First-principles data

| compound | symmetry | system | theory | remark | result |
|---|---|---|---|---|---|
| β-Si3N4(0001) with 6.0 OH and 6.0 NH per nm², carrying the product of O-H* + Ru(EtCp)2 → O-Ru(EtCp)* + EtCpH | - | reaction Ru(EtCp)* + H2 → RuH(EtCp)* + H* (with that H on an atom that held the fragment), 1.50 nm² cell | optB88-vdW//r²SCAN+rVV10 | not checked against measurements; includes a rearrangement of the surface; the slab has a lower form | energy barrier with respect to the adsorbed state 1.06 eV |
| a-InGaZnO4 cooled at a rate of 270 × 10¹² K/s | - | O atom (bonded to 3 In and 1 Ga; 3.00 Å from the defect) at an O vacancy holding one H (charge +1; as H on metal; the missing O was bonded to 1 In, 1 Ga and 1 Zn; nearest metals Ga at 1.8 Å, Zn at 1.9 Å, In at 2.2 Å, Zn at 3.2 Å and Ga at 3.2 Å) | HSE06 on r²SCAN geometries | such values missed their lab check; a learned potential made the glass | ¹⁷O quadrupolar coupling constant C_Q -2.63 MHz |
| RuSi (ruthenium silicide) | Pm-3m | free-standing (111) slab, 1.77 nm thick,, 21 atomic layers, both faces Si-terminated | r2SCAN meta-GGA | not checked against measurements | energy per atom relative to the bulk crystal at 0 K (excess atoms referenced to diamond-structure Si) 0.131 eV per atom; surface energy per nominal area at 0 K (excess atoms referenced to diamond-cubic Si) 1.50 J m⁻² |
| CH3CHCH2 adsorbed on Ru(10-11) | - | - | r²SCAN+rVV10//rev-vdW-DF2 | the same calculation in rev-vdW-DF2 missed its lab check | adsorption energy (negative values indicate binding) -1.91 eV; ΔE_form (ref. CH4(g) and H2(g)) 1.26 eV |
| amorphous oxide with a metal composition of In:Ga:Zn = 1:4:1 | - | O atom (bonded to 2 Ga and 1 Zn; 2.92 Å from the defect) at an O vacancy (charge 0; the missing O was bonded to 1 In and 2 Ga; nearest metals Ga at 1.3 Å, Ga at 1.7 Å, In at 2.5 Å, Ga at 3.1 Å and Ga at 3.4 Å) | r2SCAN meta-GGA | not checked against measurements; a learned potential made the glass; with the core hole its sign may differ | initial-state chemical shift of the O 1s binding energy from its mean in the defect-free film 0.29 eV; initial-state O 1s core-level binding energy shift relative to the same atom in the defect-free structure 0.06 eV |
| MoS2 monolayer on a polar CuBiP2S6 monolayer | - | 2×2 on 1×1 cells, the polar layer strained to fit, as the polar layer's dipole switches from away from MoS2 to toward it | optB86b-vdW | not checked against measurements | area-normalized energy change -1.13 meV/Å²; variation of the out-of-plane electrostatic potential step Δφ (upper vacuum minus lower vacuum) 0.535 V; CBO change (MoS2 minus polar layer) -0.371 eV; change in the mean on-site electrostatic potential of MoS2 referenced to that of the polar layer 0.271 V |
| surface-bound C2H2 on silicon-terminated Mo5Si3(110) | - | - | optB88-vdW//rev-vdW-DF2 | the same calculation in rev-vdW-DF2 missed its lab check | adsorption energy (negative values indicate binding) -2.65 eV; ΔE_form (ref. CH4(g) and H2(g)) 1.78 eV |
| SiO2 on strained Si0.75Ge0.25(001) lattice-matched in plane to Si | - | Si atom (bonded to 3 O at 1.63 to 1.64 Å and 1 Si at 2.27 Å; 1.1 Å from the defect's centre; 0.3 Å into the Si0.75Ge0.25 from the interface) at a regular Si-Si bond (charge 0; 1.4 Å into the Si0.75Ge0.25 from the interface) in a stack | PBEsol ΔSCF on HSE06 geometries | atoms' shifts narrowly missed their lab check; one small model of the interface; the alloy is an ordered stand-in; atoms move off their sites; the frozen core made Si's shifts 12% too large in test molecules | ΔBE(Si 2p) vs. the interior average of defect-free Si0.75Ge0.25 2.38 eV; initial-state term of the Si 2p XPS chemical shift, measured from the mean peak position within the Si0.75Ge0.25 layer of the defect-free model 1.23 eV; screening contribution to the Si 2p core-level shift, referenced to the average inside the Si0.75Ge0.25 without the defect 1.15 eV |
| Rh | Fm-3m | free-standing (110) slab, 0.67 nm thick,, 5 atomic layers, with 9.8 Cl atoms/nm² adsorbed in an ordered layer on the top face | PBEsol on rescaled r²SCAN geometries | not checked against measurements; the adsorbed atoms are so close that they probably repel and overlap | E_ads per Cl atom (vs. ½ Cl2, negative = exothermic, ZPE excluded) -1.50 eV |
| gas-phase ion-pair formation e⁻ + Si(OEt)3 → Si(OEt)2⁻ + OEt⁺ (rearranged) + e⁻ | - | - | r²SCAN-D4//ωB97X-D3(BJ) | not checked against measurements | thermochemical reaction threshold ΔE(0 K) 9.33 eV |
| Si2Cl6 adsorbed on fluorinated monoclinic HfO2(-111), with 18.3 F per nm² | - | coverage 0.76 per nm², intact | r²SCAN+rVV10 | the surface is metastable, as it has a lower form | energy cost of deforming the surface to its adsorbed geometry 0.01 eV; E_def(adsorbate) 0.09 eV; interaction energy of the deformed adsorbate and surface -0.66 eV; non-local van der Waals contribution to the adsorption energy -0.46 eV |
| single Cd adatom on a free-standing pristine 1T-HfSe2 monolayer | - | where it lands | r²SCAN+rVV10 | this method missed its lab check | atom-to-midplane distance of the sheet 4.14 Å |
| gas-phase dissociative electron attachment e⁻ + SiH2(SMe) → SiH(SMe)⁻ + H | - | - | ωB97M-V//ωB97X-D3(BJ) | not checked against measurements | thermochemical reaction threshold ΔE(0 K) 1.50 eV |
| the gas-phase reaction AlBr3(py) → AlBr3 + pyridine | - | py: pyridine | PBE0-D3(BJ) | - | Al-N bond length to the leaving ligand in the reactant 1.984 Å; sum of Wiberg-Mayer bond orders to the leaving ligand 0.44; relaxed force constant of the bond that breaks 155 N/m; total Bader charge of the departing ligand in the reactant complex 0.02 e; vertical bond dissociation energy, electronic energy only 215 kJ mol⁻¹ |
| gas-phase ligand exchange Cu(Me-amd) + AlH3 → CuH + AlH2(Me-amd) | - | Me-amd: N,N'-dimethylacetamidinate | ωB97X-D3(BJ) | - | entropy of the singlet transition state for step 2 of 2 relative to the separated reactants at 298 K and 1 bar -164.8 J/(mol K); ZPE correction to the TS enthalpy relative to the isolated reactants (singlet surface, step 2 of 2) 11.7 kJ mol⁻¹ |
| Si2N2O | Cmc21 | Ti atom occupying a Si lattice site, charge -1, spin 1/2, about C1 symmetry, nucleus: Si with 1 O at 1.63 Å and 3 N at 1.67 to 1.74 Å, 3.02 Å from the atom with the most spin | DD-PBE0 on HSE06 geometries | - | spin-up minus spin-down electron count in the atom's Voronoi cell 0.003 electrons |
| non-crystalline Ga2O3 | - | O atom (bonded to 3 Ga; 3.02 Å from the defect) at an O vacancy holding two H (charge +2; as one H on metal and a hydroxyl; the missing O was bonded to 3 Ga; nearest metals Ga at 1.8 Å, Ga at 1.8 Å, Ga at 2.6 Å, Ga at 3.1 Å and Ga at 3.5 Å) | r2SCAN meta-GGA | not checked against measurements; a learned potential made the glass; without the cell's charged background, about 0.2 eV higher per unit of positive charge; with the core hole its sign may differ | initial-state chemical shift of the O 1s binding energy from its mean in the defect-free film 0.32 eV; initial-state O 1s core-level binding energy shift relative to the same atom in the defect-free structure 0.18 eV |
| the reaction Al(C2H5)2* + ScBr3* → Al(C2H5)2Br* + ScBr2* on Al/Sc-terminated Al3Sc(111) | - | - | optB88-vdW//rev-vdW-DF2 | the same calculation in rev-vdW-DF2 missed its lab check | activation barrier from reactants adsorbed at infinite separation 1.23 eV |
| MoO2Br2 adsorbed on O-precovered Mo(110) with 8.0 O atoms per nm² | - | 1.12 nm² cell | rev-vdW-DF2 | this method missed its lab check on clean surfaces; the layer rearranges into a higher form than its reference, and a lower one may exist; it may split as it lands | adsorption energy (negative values indicate binding) -3.84 eV; change in adsorption energy relative to the clean surface (positive = weaker binding) 1.60 eV |
| amorphous SiOCN with 11 at.% H (Si40O40N18C10H14 model) | - | reaction Si-C + H2 → Si-H + H-C of one molecule with one Si-C bond, at one 1.98 Å bond picked for a low product, with the attacked Si bonded to 3 O and 1 C, and the leaving C to 2 H and 2 Si at angles of 101°, 102° and 140° to the bond | PBE0-D3(BJ) on r²SCAN+rVV10 geometries | the same calculation in r2SCAN+rVV10 missed its lab check on reaction energies; the glass is a bond-switching model | net reaction energy E_rxn (reference: molecule in vacuum and empty glass matrix, negative values favorable) -2.35 eV |
| V_O+H complex in a-GaZnO with Ga:Zn = 1:5 | - | charge -1, with H bonded to Zn at 1.62 Å, Zn at 1.66 Å, and 2.44 Å from the nearest O | r2SCAN meta-GGA | a learned potential made the glass; this method's wavenumbers just missed their lab check | highest harmonic wavenumber of H 1782 cm^-1; net atomic charge of H from Bader analysis -0.45 e |
| the reaction SiFI* → SiF* + I* on Si-terminated TaSi2(10-12) | - | - | RPBE//rev-vdW-DF2 | - | energy barrier for the surface reaction from the adsorbed initial state 0.15 eV |
| reactant complex of the gas-phase reaction Ru(dmbd)(CO)2 + SiH3NHSiH3 → RuH(N(SiH3)2)(dmbd)(CO)2 | - | singlet; second reactant: a molecular model of an imide bridge; surface modeled: silicon nitride; dmbd: 2,3-dimethylbutadiene | r²SCAN-D4//ωB97X-D3(BJ) | not checked against measurements | enthalpy minus the summed enthalpies of the isolated reactants, all at 298 K -111.7 kJ mol⁻¹ |
| Al at the Σ11 (113)[1-10] symmetric tilt grain boundary in fcc Cu | - | substituting for Cu, 1.18 solute atoms per nm² | r2SCAN meta-GGA | - | minimum Al-Cu distance 2.54 Å; net atomic charge of the Al solute from Bader analysis 1.62 e; expansion normal to the boundary relative to the clean boundary 0.03 Å |